Simulation summary

r2SCAN+rVV10//rev-vdW-DF2 predicts that an adlayer of RhCp on Rh(100) (1.82 nm² cell) (remark: not checked against measurements) has a mean reaction energy per adsorbate for forming the adlayer from Rh(s), CH<sub>4</sub>(g) and H<sub>2</sub>(g), at 5.5 nm⁻² of 5.97 eV. r2SCAN+rVV10//rev-vdW-DF2 gives an adlayer of CH3C on Ir(100) (1.19 nm² cell) (remark: the surface itself rearranges; a forced packing, past saturation) an E<sub>f</sub> per adsorbate at 13.4 nm⁻² (average, referenced to CH<sub>4</sub>(g) and H<sub>2</sub>(g)) of 2.65 eV. r2SCAN+rVV10//rev-vdW-DF2 predicts that atomic Si adlayer on the Al/Cu-terminated θ-CuAl<sub>2</sub>(101) surface (cell cross-section 1.41 nm^2) (remark: not checked against measurements; the surface itself rearranges) has an E<sub>f</sub> per adsorbate at 12.8 nm⁻² (average, referenced to SiH<sub>4</sub>(g) and H<sub>2</sub>(g)) of 0.00 eV and an E<sub>f</sub> per adsorbate at 14.9 nm⁻² (average, referenced to SiH<sub>4</sub>(g) and H<sub>2</sub>(g)) of 0.01 eV. RPBE//rev-vdW-DF2 predicts that N adatom overlayer on Si/Ti-terminated Ti<sub>5</sub>Si<sub>3</sub>(0001) (cell cross-section 1.44 nm^2) (remark: not checked against measurements; the program warned about an electronic state) has an adsorbate formation energy averaged over the layer, 0.7 nm⁻², with the chemical potential set by N<sub>2</sub>(g) of -3.46 eV. rev-vdW-DF2 gives the Al(CH<sub>3</sub>) adlayer on the Al-terminated NiAl(100) surface (cell cross-section 1.0 nm^2) (remark: not checked against measurements) a mean reaction energy per adsorbate for forming the adlayer from Al(s), CH<sub>4</sub>(g) and H<sub>2</sub>(g), at 9.0 nm⁻² of -0.02 eV and a mean reaction energy per adsorbate for forming the adlayer from Al(s), CH<sub>4</sub>(g) and H<sub>2</sub>(g), at 10.0 nm⁻² of 0.21 eV. r2SCAN+rVV10//rev-vdW-DF2 gives a Cp adlayer on Si-terminated Mo<sub>5</sub>Si<sub>3</sub>(110) (cell cross-section 1.68 nm^2) (remark: not checked against measurements) an E<sub>f</sub> per adsorbate at 4.2 nm⁻² (average, referenced to CH<sub>4</sub>(g) and H<sub>2</sub>(g)) of 6.21 eV, an E<sub>f</sub> per adsorbate at 4.8 nm⁻² (average, referenced to CH<sub>4</sub>(g) and H<sub>2</sub>(g)) of 6.47 eV and an E<sub>f</sub> per adsorbate at 6.0 nm⁻² (average, referenced to CH<sub>4</sub>(g) and H<sub>2</sub>(g)) of 6.83 eV. rev-vdW-DF2 predicts that an acac overlayer on the mixed Al/Ru termination of RuAl(110) (1.01 nm² cell, acac: acetylacetonate) (remark: not checked against measurements; the surface itself rearranges) has an integral formation energy per adsorbate at 4.9 nm⁻² coverage, vs. CH<sub>4</sub>(g), H<sub>2</sub>O(g) and H<sub>2</sub>(g) of 4.83 eV. rev-vdW-DF2 predicts that an adlayer of acac on Al/Cu-terminated η2-CuAl(001) (axes b < c < a) (1.48 nm² cell, acac: acetylacetonate) (remark: not checked against measurements) has an integral formation energy per adsorbate at 0.7 nm⁻² coverage, vs. CH<sub>4</sub>(g), H<sub>2</sub>O(g) and H<sub>2</sub>(g) of 2.95 eV, an integral formation energy per adsorbate at 1.4 nm⁻² coverage, vs. CH<sub>4</sub>(g), H<sub>2</sub>O(g) and H<sub>2</sub>(g) of 2.95 eV, an integral formation energy per adsorbate at 2.0 nm⁻² coverage, vs. CH<sub>4</sub>(g), H<sub>2</sub>O(g) and H<sub>2</sub>(g) of 2.97 eV, an integral formation energy per adsorbate at 2.7 nm⁻² coverage, vs. CH<sub>4</sub>(g), H<sub>2</sub>O(g) and H<sub>2</sub>(g) of 3.00 eV, an integral formation energy per adsorbate at 3.4 nm⁻² coverage, vs. CH<sub>4</sub>(g), H<sub>2</sub>O(g) and H<sub>2</sub>(g) of 3.20 eV and an integral formation energy per adsorbate at 4.1 nm⁻² coverage, vs. CH<sub>4</sub>(g), H<sub>2</sub>O(g) and H<sub>2</sub>(g) of 3.60 eV. RPBE//rev-vdW-DF2 gives the CH<sub>2</sub>CHCH<sub>2</sub> adlayer on the Al-terminated Ni<sub>2</sub>Al<sub>3</sub>(10-11) surface (cell cross-section 1.21 nm^2) (remark: not checked against measurements) an E<sub>f</sub> per adsorbate at 0.8 nm⁻² (average, referenced to CH<sub>4</sub>(g) and H<sub>2</sub>(g)) of 2.49 eV, an E<sub>f</sub> per adsorbate at 1.7 nm⁻² (average, referenced to CH<sub>4</sub>(g) and H<sub>2</sub>(g)) of 2.58 eV, an E<sub>f</sub> per adsorbate at 2.5 nm⁻² (average, referenced to CH<sub>4</sub>(g) and H<sub>2</sub>(g)) of 2.68 eV, an E<sub>f</sub> per adsorbate at 3.3 nm⁻² (average, referenced to CH<sub>4</sub>(g) and H<sub>2</sub>(g)) of 3.01 eV, an E<sub>f</sub> per adsorbate at 4.1 nm⁻² (average, referenced to CH<sub>4</sub>(g) and H<sub>2</sub>(g)) of 3.33 eV and an E<sub>f</sub> per adsorbate at 5.0 nm⁻² (average, referenced to CH<sub>4</sub>(g) and H<sub>2</sub>(g)) of 3.47 eV. optB88-vdW//rev-vdW-DF2 predicts that an adlayer of MeCp on Si-terminated HfSi(210) (axes b < c < a) (2.14 nm² cell) (remark: not checked against measurements) has an E<sub>f</sub> per adsorbate at 0.5 nm⁻² (average, referenced to CH<sub>4</sub>(g) and H<sub>2</sub>(g)) of 4.76 eV, an E<sub>f</sub> per adsorbate at 0.9 nm⁻² (average, referenced to CH<sub>4</sub>(g) and H<sub>2</sub>(g)) of 4.76 eV, an E<sub>f</sub> per adsorbate at 1.4 nm⁻² (average, referenced to CH<sub>4</sub>(g) and H<sub>2</sub>(g)) of 4.75 eV, an E<sub>f</sub> per adsorbate at 1.9 nm⁻² (average, referenced to CH<sub>4</sub>(g) and H<sub>2</sub>(g)) of 4.74 eV, an E<sub>f</sub> per adsorbate at 2.3 nm⁻² (average, referenced to CH<sub>4</sub>(g) and H<sub>2</sub>(g)) of 4.91 eV and an E<sub>f</sub> per adsorbate at 2.8 nm⁻² (average, referenced to CH<sub>4</sub>(g) and H<sub>2</sub>(g)) of 5.07 eV.